DFT results

ωB97M-V/SMD//B3LYP-D4 run on F⁻-induced Si–O bond scission in the SiO2 model cluster Si(OH)2F-OSiH3 in water, no extra explicit waters, [etchant] = 1 mol/L, by an associative mechanism (remark: this method missed its lab check; with so few waters the separated reactants lie too high, so the etchant seems too reactive) finished: Gibbs free energy of the reactant complex relative to the separated reactants at 25 °C = -49.4 kJ mol⁻¹, ΔG_TS1 relative to the sum of the isolated reactants (Si–F bond making, T = 25 °C) = -31.9 kJ mol⁻¹, ΔG(INT) vs. separated reactants (adduct, 25 °C) = -80.5 kJ mol⁻¹, ΔG of TS2 vs. separated reactants (Si–O cleavage, 25 °C) = -10.1 kJ mol⁻¹, product-complex free energy at 25 °C, referenced to the free reactants = -42.7 kJ mol⁻¹
RPBE//rev-vdW-DF2 run on CH3CH2I* → CH3CHI* + H* on Ru(0001) precovered with 2.0 CH2CHCHCH2/nm², cell cross-section 1.02 nm^2 (remark: an adsorbed state may be short-lived; only an estimate, as no saddle converged; further bonds break past the saddle; the top lies below the separated reactants or products) finished: reverse reaction barrier with respect to separately adsorbed products = -0.73 eV
RPBE//rev-vdW-DF2 run on reaction Si3H8* + F* → SiH3SiH2SiH2* + HF* on Si-terminated IrSi(011) (axes b < a < c) precovered with 5.1 F per nm², cell cross-section 1.57 nm^2 (remark: not checked against measurements; an adsorbed state may be short-lived; it may split as it lands; the surface itself rearranges; the layer rearranges into a higher form than its reference, and a lower one may exist) finished: ΔE_rxn (species adsorbed separately) = -1.10 eV
rev-vdW-DF2 run on bare Pd(111) substrate, ordered monolayer of the carboxylic acid C7H6O2 (R-COOH → RCOO* + ½ H2, R = phenyl), coverage 5.09 molecules nm⁻², 2 per surface cell (remark: this kind of calculation missed its lab check; r2SCAN+rVV10's magnetism here may be an artefact; without spin, though the layer may be magnetic) finished: ML thickness (top atom of uncoated substrate to top atom of film, leaving out H) = 6.9 Å
ωB97M-V//ωB97X-D3(BJ) run on gas-phase Ir(hfac)(CO)2 + SiH4 oxidative addition yielding IrH(SiH3)(hfac)(CO)2, hfac: hexafluoroacetylacetonate (remark: this method missed its lab check on transition metals' reaction enthalpies) finished: ΔHr(T = 298 K) = -43.9 kJ mol⁻¹, ΔG of reaction at 100 °C and 1 bar = 3.3 kJ mol⁻¹, ΔG of reaction at 200 °C and 1 bar = 16.5 kJ mol⁻¹, ΔG of reaction at 300 °C and 1 bar = 29.7 kJ mol⁻¹, ΔG of reaction at 400 °C and 1 bar = 42.7 kJ mol⁻¹
ωB97X-D3(BJ) run on gaseous Fe(CO)3(PF3)⁻, doublet, anion of: tricarbonyl(trifluorophosphine)iron finished: zero-point energy EZP = 0.957 eV
HSE06 run on cubic yttria in Ia-3, Y vacancy defect, at the Y site with 6 O neighbors (average distance 2.28 Å), spin moment 0 μB in the -1 charge state and 1 μB in the -2 charge state, with the -2 charge state in a metastable structure (remark: one charge is never the lowest (negative U); a lower electronic state was found; one vibration describes it poorly; from an extrapolated curve; such barriers missed their lab check, and real ones can be far lower) finished: classical barrier to electron trapping by the defect in charge state -1, from configuration-coordinate curves = 0.08 eV, non-radiative electron-capture barrier by Marcus theory, starting from charge state -1 = 0.00 eV
HSEsol run on α-quartz silica in P3_221, Li-Mg pair (Li_i–Mg_Si), ground-state configuration in each charge state (remark: not checked against measurements) finished: (0/-1) level relative to the valence band maximum = 1.94 eV, pressure derivative of the (0/-1) level position above the valence-band maximum = 0 meV/GPa, pressure coefficient of EC − ε(0/-1) = 104 meV/GPa
HISS run on missing Ge atom close to the GeO2/Ge(001) heterointerface, 7.9 Å into Ge from interface 1, 4-fold Ge-coordinated site (remark: one site in one model; one charge is only metastable; not converged with the cell's size; the same calculation in HSE06 missed its lab check) finished: energy of the +1/0 charge transition level above the valence-band maximum of germanium = -0.12 eV
rev-vdW-DF2//r2SCAN+rVV10 run on bare (110) face of rutile SnO2, reaction Hf(NMe2)4 → Hf(NMe2)3* + NMe2* (dissociative adsorption), periodic surface cell, 1.29 nm² (remark: not checked against measurements; other bonds change too; sensitive to the slab's thickness) finished: reaction energy from separated reactants to product = -5.35 eV
transition-state theory on PBEsol with r2SCAN+rVV10's prefactor run on single Cr adatom on the Ir(100) surface (remark: the same calculation in r2SCAN+rVV10 missed its lab check on barriers; functionals disagree on its spin) finished: per-path rate constant for hopping in the lowest-barrier direction at 25 °C = 0.0047 s⁻¹, per-path rate constant for hopping in the lowest-barrier direction at 100 °C = 4.8 s⁻¹, per-path rate constant for hopping in the lowest-barrier direction at 250 °C = 13000 s⁻¹, per-path rate constant for hopping in the lowest-barrier direction at 400 °C = 1e+06 s⁻¹
DD-PBE0 on HSE06 geometries run on wurtzite gallium nitride, vacancy-Mn pair (Vac_Ga–Mn_Ga), charge +1, spin 2, about C1 symmetry, nucleus: Ga with 4 N at 1.92 to 1.95 Å, 5.57 Å from the atom with the most spin (remark: a state with opposed spins is lower; the ground state is unsure; the isotropic part lacks core polarization) finished: gallium-69 contact hyperfine constant = -23.6 MHz, ⁶⁹Ga anisotropic hyperfine parameter b (A∥ = a + 2b) = -0.21 MHz
r2SCAN run on amorphous indium gallium zinc oxide with an atomic ratio of In:Ga:Zn = 1:4:1, Ga atom (neighbours O at 1.83, 1.88 and 1.96 Å; H at 1.54 Å; nearest metal Ga at 2.81 Å; 1.54 Å from the defect) at interstitial H (charge -1; as H on metal; nearest metals Ga at 1.5 Å, Ga at 2.6 Å, Ga at 2.6 Å, In at 2.9 Å and Zn at 3.2 Å) (remark: such values missed their lab check; a learned potential made the glass; usually not the lowest form at this charge; includes a lasting rearrangement of the glass; the sign means little, as η is near 1) finished: C_Q (e²qQ/h) of ⁷¹Ga = 31.1 MHz, EFG tensor asymmetry = 0.93
r2SCAN run on β-gallium(III) oxide, H-N pair (H_i–N_O), at the O site with 3 Ga neighbors (average distance 1.87 Å), spin moment 0 μB in the +2 charge state and 1 μB in the +1 charge state, with the +1 charge state in a metastable structure (remark: one charge is never the lowest (negative U); the pair isn't bound at some charges; such values missed their lab check) finished: effective phonon energy at charge +2, +2/+1 configuration coordinate = 72 meV, effective phonon energy at charge +1, +2/+1 configuration coordinate = 34 meV
PBEsol on HSE06 geometries run on HfO2 in Pca21, Ti on Hf's site next to Zr on Hf's site, charge +1, spin 1/2, about C1 symmetry, nucleus: Hf with 7 O at 2.02 to 2.22 Å, 3.16 Å from the atom with the most spin (remark: a lower, rearranged state exists; the electron may be partly the host's own) finished: Voronoi spin population of the atom = -0.004 electrons
harmonic transition-state theory on r2SCAN+rVV10//rev-vdW-DF2 run on CH2CH2I* + O* → CH2ICH* + OH* step on the (110) surface of W (remark: the same calculation in rev-vdW-DF2 missed its lab check on barriers; the path's real top is probably higher; only an estimate, as no saddle converged) finished: log10 of the forward rate coefficient in s⁻¹ per surface site at 200 °C, for unit coverages of the reactants = 1.1, log10 of the forward rate coefficient in s⁻¹ per surface site at 300 °C, for unit coverages of the reactants = 3.3, log10 of the forward rate coefficient in s⁻¹ per surface site at 400 °C, for unit coverages of the reactants = 4.9